Calculated properties

PBEsol gives TiPt2Zn2 [C2/m] a θD from the mean sound velocity of 266.2 K. HSEsol predicts that the (010) surface plane of calcium vanadium oxide Ca₂VO₄ [Pbam, #55] (4.6-Å-thick slab) has a valence band maximum below the vacuum level of 4.22 eV. optPBE-vdW gives the calcium manganese fluoride CaMnF₆ [C2/m, #12] a max. atomic spin moment ms of 2.661 μB. r²SCAN predicts that the (10-10) surface of CoPdSb2 [P-3m1] (17.1 Å film) has a work function Φ of 4.73 eV. OFR2 predicts that the Se_S defect (site 5 of 8) in tantalum niobium tungsten sulfide TaNb₂WS₈ [R3m, #160] (substituted fraction x = 1/24) has a D(E) averaged from about 0.4 eV below to about 0.4 eV above EF of 0.523 states/eV per atom. r²SCAN predicts that the (001) surface plane of iridium germanide IrGe₄ [Ccce, #68] (5.7-Å-thick slab) has a D(E) averaged from about 0.2 eV below to about 0.2 eV above EF of 0.441 states/eV per atom. PBEsol+DMFT predicts that a (111) surface slab of Mn₃Rh intermetallic (thickness t ≈ 8 Å) has a calculated energy gap of 0.00 eV. r²SCAN predicts that the Ir_Rh defect in CrFeRh₄Ga₂ intermetallic [P4/mmm, #123] (substituted fraction x = 1/16) has a lattice parameter a of 4.261 angstrom, a lattice constant c of 5.958 angstrom, a mean distance between the dopant and its 8 nearest neighbours of 2.606 angstrom and a relative variation of the volume per atom of 0.115 %. r²SCAN gives the (112̄0) surface plane of CoCu₆Al intermetallic [R3̄m, #166] (6.0-Å-thick slab) a specific surface energy of 1.65 J/m^2. r²SCAN predicts that the neutral V_B defect (site 1 of 2) in titanium tungsten boride TiWB₂ [Amm2, #38] (28-atom supercell) has a greatest distance moved by any host atom of 0.064 angstrom. r²SCAN+rVV10 gives the (010) surface plane of NbRhNi intermetallic [Amm2, #38] (7.2-Å-thick slab) a calculated energy gap of 0.00 eV. r²SCAN predicts that the Ce_Y defect in scheelite-type yttrium orthovanadate (12.5% Ce-doped) has a cell spin magnetic moment of 1 μB and a max. atomic spin moment ms of 0.892 μB. HSEsol+SOC gives the (100) surface plane of hafnium titanium oxide HfTi₂O [Cmmm, #65] (6.9-Å-thick slab) a calculated energy gap of 0.00 eV. optB88-vdW gives MoZn₆ intermetallic [Fm3̄m, #225] a D(E) averaged from about 0.4 eV below to about 0.4 eV above EF of 0.663 states/eV per atom. r²SCAN predicts that In₅N₂PAs₂ [Imm2, #44] has a lattice parameter a of 3.952 angstrom, a lattice constant b of 20.17 angstrom, a lattice constant c of 5.506 angstrom, a ρ_calc of 5.924 g/cm3, a mean NN distance of 2.336 angstrom and a min. internuclear distance of 2.190 angstrom. r²SCAN+D3(BJ) gives the Te_Br defect in BaH₅O₃Br [P4/nmm, #129] (substituted fraction x = 1/4) a lattice parameter a of 4.594 angstrom, a lattice constant c of 11.76 angstrom, a mean distance between the dopant and its 18 nearest neighbours of 3.695 angstrom and a relative variation of the volume per atom of 2.475 %.